At the r2SCAN meta-GGA level, BaZn4O5 (P21, No. 4) shows an average volume per atom of 13.6 Å³ per atom.